According to OFR2, beta-NiMn (+1% biaxial strain in the (001) plane, other dimensions held) has a magnetic moment per atom of 2.2 μB per atom. According to PBEsol+SOC, tetragonal HfTiCoSi₂ in I4̄m2, No. 119 has a magnetic moment per atom of 0.2 μB per atom. According to DFT-PBEsol, orthorhombic Pd₅RhCo₁₀ in C222, No. 21 (remark: doubtful) has a magnetic moment per atom of 1.3 μB per atom. At the hybrid DFT (HSE06) level, V2MoSe2Te4 in P3m1 (on the lattice of Nb2MoSe2Te4) shows a magnetic moment per atom of 0.2 μB per atom. At the OFR2 level, hexagonal FePdS₂ in P6̄m2, No. 187 (-3% uniaxial strain along [0001], other dimensions held) shows a magnetic moment per atom of 0.2 μB per atom. According to hybrid DFT (HSE06), rhombohedral MnCr₂SiSe₆ in R3, No. 146 (-1% biaxial strain in the (0001) plane) has a magnetic moment per atom of 1.1 μB per atom. At the MS1 level, trigonal Na₂MoF₆ in P3̄1m, No. 162 shows a magnetic moment per atom of 0.2 μB per atom. At the mBEEF level, tetragonal Ca₂FeTaO₆ in P4/mmm, No. 123 (remark: doubtful: the k-mesh, or the interpolation on it, may be too coarse) shows a magnetic moment per atom of 0.5 μB per atom. At the DFT (r2SCAN) level, monoclinic MgCd₂Cu₂O₅ in Cm, No. 8 (remark: not the ground state) shows a magnetic moment per atom of 0.2 μB per atom. According to DFT-PBEsol, monoclinic VAu₄ in C2/m, No. 12 has a magnetic moment per atom of 0.0 μB per atom. Measurements on VAu4 (I4/m) find a saturation moment per atom of 0.2 μB (approximate, one of several experimental values). According to WC, K2NiF4-type Sr₂FeO₄ (spins up-up-down-down) has a magnetic moment per atom of 0.0 μB per atom. At the DFT (r2SCAN) level, orthorhombic FeCo₃Ge in Cmcm, No. 63 (at 2 GPa) shows a magnetic moment per atom of 1.5 μB per atom. At the hybrid DFT (HSE06) level, monoclinic Li₂USe₃ in C2/m, No. 12 shows a magnetic moment per atom of 0.3 μB per atom. At the DFT (r2SCAN) level, NiCo4 in I4/mmm (on the lattice of NiCu4) shows a magnetic moment per atom of 1.6 μB per atom. According to r2SCAN+rVV10, rhombohedral H₄MnAs₃NS₆ in R3, No. 146 (+2.25% biaxial strain in the (0001) plane, other dimensions held) has a magnetic moment per atom of 0.3 μB per atom. At the DFT (r2SCAN) level, monoclinic MnNi₂ in P2₁/m, No. 11 (+3% uniaxial strain along [100], other dimensions held) (remark: doubtful: the cells may be in different spin or electronic states, so their differences needn't come from the stated change) shows a magnetic moment per atom of 0.1 μB per atom.